According to LDA, rutile-structured TiO2 with Ti-site co-substitution of 1 In and 1 V per 8-f.u. supercell (configuration: lowest energy found, geometry: stress-free, space group: P1, axes: ideal rutile with a ≤ b, single domain, 0 K, fixed strain) (remark: the same calculation in r2SCAN+rVV10 missed its lab check; the cell is polar, so this may be a frozen ferroelectric's response; undoped rutile TiO2 comes out much too soft) has a mean static relative permittivity of 61.4, a static dielectric constant ε0 in the a direction of 58.2, a zero-frequency dielectric constant for E ∥ b of 57.8 and a static permittivity εc of 68.3.
At the B3LYP-D4/C-PCM level, Si–Cl bond scission in SiCl3-Cl by F⁻(aq) (microsolvated by 3 extra waters, 1 mol/L etchant, associative route) (remark: this method missed its lab check; rough, as its top isn't a saddle) shows a Gibbs energy change at 25 °C on going from the structure at the foot of the ωB97M-V barrier to the one at its top of 41.2 kJ mol⁻¹.
At the scalar-relativistic LDA level, an isolated pair of neutral Ca and Rb atoms (lowest electronic state found, classical scattering by the repulsive part of the potential, by centre-of-mass energy) (remark: not checked against measurements) shows a σm at 100 eV of 4.42 Å², a σm at 300 eV of 2.54 Å², a σm at 1000 eV of 1.23 Å² and a σm at 3000 eV of 0.594 Å².
At the ωB97M-V//PBE0-D3(BJ) level, the gas-phase reaction S(OiPr)2 → SH(OiPr) + Me2CO (remark: not checked against measurements) shows a ΔH_rxn at 298 K of 5.5 kJ mol⁻¹, a ΔGr at 298 K and 1 bar of -54 kJ mol⁻¹, a ΔGr at 500 K and 1 bar of -95 kJ mol⁻¹ and a ΔGr at 700 K and 1 bar of -136 kJ mol⁻¹.
At the ωB97M-V//ωB97X-D3(BJ) level, gaseous BCl3(thf) (name: trichloro(tetrahydrofuran)boron) shows an E(cation, optimized) − E(cation, neutral geometry) of -0.57 eV.
At the rev-vdW-DF2//r2SCAN+rVV10 level, the removal of one surface atom as SiCl4(g) on rearranged form of bare C54-TiSi2(001), after adsorbing 15.3 Cl per nm² (1.57 nm² supercell) (remark: not checked against measurements; a rebuilt layer, which a real surface needn't reach; an upper bound) shows a removal energy at the easiest site found, with any ligands taken from the surface of 0.60 eV.
According to r2SCAN-D4//ωB97X-D3(BJ), the gas-phase dissociative ionization e⁻ + Sn(iPr)(NMe2)2 → Sn(NMe2)2⁺ + iPr + 2 e⁻ (remark: not checked against measurements) has a 0 K thermochemical threshold energy of 7.47 eV.
According to rev-vdW-DF2 on r2SCAN+rVV10 geometries, one Ar atom in hydrogen-free silicon oxycarbide glass with 9 atomic percent carbon (simulated as Si42C10O64) (deepest energy well in a single cell, centered 3.4 Å from the closest atom of the undisturbed matrix, with a closest contact of 3.41 Å between Ar and O) (remark: not checked against measurements; the glass is a bond-switching model) has a dissolution energy (referenced to the free gas, negative if favorable) of -0.27 eV.
According to RPBE//rev-vdW-DF2, the decomposition of surface-bound N2H4 to surface-bound NH2NH and H on Mo(110) with 2.7 coadsorbed CH2CHCH2 per nm² (supercell area of 1.12 nm²) has an activation energy (Ea) relative to the adsorbed reactant state of 0.59 eV, a reverse activation energy relative to the separately adsorbed products of 1.86 eV and a transition-state destabilisation relative to the clean surface, both energies referenced to the gas (positive = less stable) of 0.62 eV.
At the PBEsol ΔSCF on r2SCAN geometries level, a defect pair of an oxygen vacancy and an oxygen vacancy in sinoite (Si2N2O) (charge -2, atom: O with 2 Si at 1.63 Å, 3.4 Å from the defect) (remark: such values missed their lab check) shows an O 1s core-level binding energy shift from the defect-free crystal of -1.25 eV.
At the HSE06 level, V_O with added F near the a-HfO2/a-InGaZnO4 interface (at a depth of 1.0 Å in amorphous InGaZnO4 from interface 1) (remark: one site in one model; includes a wider rearrangement of the stack; a lower structure may be missing; not checked against measurements) shows an E_reaction (passivation, F2 reservoir) at EF = E_midgap of amorphous InGaZnO4, negative for exothermic of -2.29 eV and a reaction energy of passivation by HF with release of 1/2 H2, Fermi level at midgap of amorphous InGaZnO4 (negative = exothermic) of 0.62 eV.
At the rev-vdW-DF2 level, adsorbed AlBr2I on Al/Sc-terminated Al3Sc(111) (remark: this method missed its lab check; some starts fell apart, so it may be short-lived) shows an adsorption energy E_ads (negative = bound) of -2.26 eV and a reaction energy to form it from solid aluminum and gaseous HBr, HI and H2 of -5.16 eV.